clean (-111) face of ZrO2 in the monoclinic phase, surface Zr atom (bonded to 6 O, and to F of the adsorbate; 1.3 Å below the adsorbate-free surface's top heavy atom) beside reacted SiMe3F (split into C3H9Si (on O) and F (on Zr)), areal coverage of 0.75 per square nanometer | PBEsol ΔSCF on r2SCAN+rVV10 geometries (remark: its lab check passed, but had no case like this; other products may be lower; less sure for a transition metal in a compound) | core-level Zr 3d5/2 binding-energy shift (relative to the substrate's own line) 0.11 eV
hydroxylated m-HfO2(-111) termination (per nm²: 2.3 terminal OH, 2.3 μ-OH, 2.3 H2O), Zr atom (in C6H18N3Zr; bonded to 3 N, and to 2 O of the surface) of the adsorbed product of the step O-H* + Zr(NMe2)4 → O-Zr(NMe2)3* + HNMe2, areal coverage of 0.76 per square nanometer | r2SCAN ΔSCF on r2SCAN+rVV10 geometries (remark: not checked against measurements; the product may have lower forms; less sure for a transition metal in a compound) | core-level Zr 3d5/2 binding-energy shift (relative to Zr bonded to 4 N in gaseous Zr(NMe2)4) 0.70 eV | initial-state part of the Zr 3d5/2 shift (relative to Zr bonded to 4 N in gaseous Zr(NMe2)4) 1.56 eV | final-state (screening) part of the Zr 3d5/2 shift (relative to Zr bonded to 4 N in gaseous Zr(NMe2)4) -0.86 eV